First-principles data

When gaseous WCl5(OSiMe3) (name: pentachloro(trimethylsiloxo)tungsten) is calculated with ωB97X-D3(BJ), the ZPE correction is 3.355 eV.

We ran DD-r²SCAN on a substitutional Mg impurity at the Hf site adjacent to a missing O atom in ordered Hf₀.₅Zr₀.₅O₂ [Pc, #7] (ordered alloy, ground-state structure in each charge state) (remark: not checked against measurements) and found that its V_rel (q = -2, E_F = VBM) is -0.8 Å3, its relaxation volume ΔV_rel of the -2 charge state, Fermi energy at the conduction band edge is -5.1 Å3, its gradient of formation energy against tensile biaxial strain, (001) plane, charge -2, p-type limit (E_F at VBM) is 11 meV/% and its ∂E_form/∂ε for [100] uniaxial loading with free lateral relaxation, tensile strain positive, charge -2, Fermi energy at the VBM is 47 meV/%.

When the reaction SiH3Cl* → SiH2Cl* + H* on Si-terminated Mo3Si(110) precovered with 5.9 I per nm² (1.35 nm² cell) is calculated with r²SCAN+rVV10//rev-vdW-DF2 (remark: not checked against measurements), the ΔE_rxn (species adsorbed separately) is 0.60 eV.

When a Ga atom (bonded to 4 O; 1.78 Å from the defect) at an O vacancy (charge +2; the missing O was bonded to 1 In and 2 Ga; nearest metals Ga at 1.8 Å, Ga at 2.3 Å, In at 2.5 Å, In at 3.1 Å and In at 3.4 Å) in amorphous In-Ga oxide (In:Ga = 1:1) is calculated with r²SCAN (remark: such values missed their lab check; a learned potential made the glass), the ⁷¹Ga quadrupolar coupling constant C_Q is 9.4 MHz and the η (EFG) is 0.88.

When a Zn atom (bonded to 4 O; 3.57 Å from the defect) at an O vacancy holding one H (charge -1; as H on metal; the missing O was bonded to 3 Ga; nearest metals Ga at 1.5 Å, Ga at 1.7 Å, Ga at 2.1 Å, Zn at 3.6 Å and Ga at 3.6 Å) in amorphous Ga-Zn oxide (Ga:Zn = 2:1) is calculated with r²SCAN (remark: not checked against measurements; a learned potential made the glass; metals trap two of the electrons; without the cell's charged background, about 0.2 eV higher per unit of positive charge; with the core hole its sign may differ), the initial-state chemical shift of the Zn 1s binding energy from its mean in the defect-free film is 0.10 eV and the initial-state Zn 1s core-level shift (CLS) from the same atom's binding energy in the pristine structure is -0.12 eV.

When a surface W atom (bonded to 10 W, and to Nb and Cl of the adsorbate; level with the adsorbate-free surface's top heavy atom; one of 4 alike) beside reacted NbCl5 (split into Cl2Nb (on W) and 3 × Cl (on W)) on bare W(110) surface (adsorbed at an areal density of 0.88/nm²) is calculated with r²SCAN ΔSCF on r²SCAN+rVV10 geometries (remark: its lab check passed, but had no case like this; other products may be lower), the W 4f7/2 binding energy (referenced to the Fermi level, calibrated to one measured line) is 31.19 eV, the XPS chemical shift of W 4f7/2 from the substrate component is -0.20 eV, the initial-state W 4f7/2 chemical shift referenced to the substrate signal is -0.12 eV and the final-state relaxation term in BE(W 4f7/2) − BE(substrate W 4f7/2) is -0.08 eV.

When the reaction Si-O + NH3 → Si-NH2 + H-O of one molecule with one Si-O bond in amorphous SiOₓ with x = 1.5 (modelled as Si44O66) (mean over 3 typical bonds) is calculated with PBE0-D3(BJ) on r²SCAN+rVV10 geometries (remark: barely checked against measurements; the glass is a bond-switching model; probably about 0.2 eV too low, to judge by coupled cluster on molecules; at some sites it includes the molecule's move from another atom, where it may react more easily), the transition-state energy above the molecule's lowest state beside the bond is 2.35 eV.

When the ligand exchange Cu(acac)2 + SiCl₄ → Cu(acac)Cl + SiCl₃OC(CH₃)(CHC(CH₃)(O)) in the gas phase (acac: acetylacetonate) is calculated with ωB97X-D3(BJ), the transition-state entropy at 298 K and 1 bar (relative to the separated reactants, doublet path, step 2 of 2) is -177.6 J/(mol K) and the zero-point contribution to the transition-state enthalpy (relative to the separated reactants, doublet path, step 2 of 2) is 2.6 kJ/mol.